{"compound": "CaSn2F6", "space_group": "P-1", "method": "r²SCAN+rVV10", "remark": "without LO-TO splitting", "highest optical phonon frequency at Γ [cm-1]": 504}
{"compound": "Ag2HgSnS4", "space_group": "Pmn21", "method": "r²SCAN+rVV10", "remark": "without LO-TO splitting", "highest optical phonon frequency at Γ [cm-1]": 349}
{"compound": "Rb4CuSi2O7", "space_group": "P-1", "method": "DFT (r2SCAN)", "remark": "without LO-TO splitting", "highest optical phonon frequency at Γ [cm-1]": 1013}
{"compound": "Li(O2)4", "space_group": "R-3m", "method": "DFT (r2SCAN)", "remark": "without LO-TO splitting", "highest optical phonon frequency at Γ [cm-1]": 1580}
{"compound": "CuRhSnSe4", "space_group": "Imma", "method": "DFT (r2SCAN)", "remark": "without LO-TO splitting", "highest optical phonon frequency at Γ [cm-1]": 252}
{"compound": "Na5Dy4Si4O16F", "space_group": "I-4", "method": "DFT (r2SCAN)", "remark": "without LO-TO splitting", "highest optical phonon frequency at Γ [cm-1]": 978}
{"compound": "Sr2Pd2In", "space_group": "C2/c", "method": "DFT (r2SCAN)", "remark": "without LO-TO splitting", "highest optical phonon frequency at Γ [cm-1]": 163}
{"compound": "FeSeS", "space_group": "P21/c", "method": "DFT (r2SCAN)", "remark": "without LO-TO splitting", "highest optical phonon frequency at Γ [cm-1]": 396}